Simulation summary

Crystal & Symmetry & System & Functional & Remark & Result \\
\hline
delta-WC & - & neutral interstitial O, supercell of 36 atoms & PBE & doubtful: the average over energy may be far from the value at the Fermi level itself, and can even change the other way & mean density of states in a window of roughly ±0.4 eV centred on EF 0.162 states/eV per atom \\
CaSnPb2 & P4/mmm & - & LDA & - & mean density of states in a window of roughly ±0.4 eV centred on EF 0.405 states/eV per atom \\
CeTh₂O₆(001) surface & Immm, orthorhombic & 5.8 Å thick film & SevenNet-l3i5 (machine-learned potential) & - & surface formation energy 1.3 J/m^2 \\
α-cristobalite-like CO2 & P41212 & (001) surface, 8.5 Å film & LDA & doubtful: it includes the strain energy of another functional's geometry & surface formation energy -0.1 J/m^2 \\
Li2BaSrB6S12 & P1 & - & PBE & - & formation energy from the elements -0.9 eV atom⁻¹ \\
fcc Ag(111) surface & - & 9.6 Å thick film & PBE & - & average nearest-neighbor distance ⟨dNN⟩ 2.911 Å; z_max − z_min of the slab's atomic positions 7.114 Å; smallest interatomic separation 2.904 Å \\
TiGeO₄(010) surface & Cmmm, orthorhombic & 16.1 Å thick film & PBE0 & - & E_vac − E_CBM 5.8 eV \\
Al₂GaIn₃As₂Sb₄ & Cm, monoclinic & - & revPBE & doubtful: it includes the strain energy of another functional's geometry & formation energy from the elements -0.2 eV atom⁻¹ \\